hexagonal MoRu2Ni [P-6m2, no. 187], under 3 GPa
functional: r²SCAN
phonon-limited basal-plane resistivity at 300 K: 25.07 micro-ohm cm
300 K lattice-scattering resistivity along c: 34.34 micro-ohm cm
electron-phonon coupling parameter: 0.852
electron mean free path at 300 K: 2.427 nm

2H-CuAlO2 [P63/mmc, no. 194], -3% strain applied along the [1-100] axis
functional: rigid-ion Morse (force field)
E_strain: 7.370 meV per atom
stress along the uniaxial loading direction (positive for tension): -8.168 GPa

orthorhombic BeHgZnS3 [Imm2, no. 44], +0.75% equibiaxial strain in (100)
functional: r²SCAN+D4
lowest ω_opt(Γ) (< 0 if imaginary): 32.66 cm^-1
mean high-frequency relative permittivity: 6.280
mean long-wavelength refractive index: 2.506

MgSc2CAs [P4/mmm]
functional: optB86b-vdW
computed band gap Eg: 0.0 eV

orthorhombic Cd3Hg2Te5 [Imm2, no. 44]
functional: GGA-PBEsol
remark: doubtful: the gap is so narrow that the bands may be crossed or inverted
computed minimum direct band gap: 0.064 eV

cubic MgMn4Sn [F-43m, no. 216]
functional: OFR2
formation energy: 0.2 eV per atom

tetragonal ScGaN2 [P4/nmm, no. 129]
functional: RPA@r²SCAN
formation energy: -1.1 eV per atom

orthorhombic Hf3GaN2 [Immm, no. 71]
functional: HSE
lowest ω_opt(Γ) (< 0 if imaginary): -48.41 cm^-1

monoclinic Zn3Sb6Se2S [Cm, no. 8]
functional: vdW-DF3-opt2
computed band gap Eg: 0.2 eV

orthorhombic Ba2CaO3 [Immm, no. 71]
functional: HSE
remark: doubtful: two programs disagree under PBEsol
b lattice parameter: 5.314 angstrom

orthorhombic Rb4AuBr3 [Cmmm, no. 65]
functional: PET-OMAD-S (machine-learned potential)
mean atomic volume: 40 A^3/atom

rhombohedral MgZn3S3Se [R3m, no. 160]
functional: HSE
computed minimum direct band gap: 3.226 eV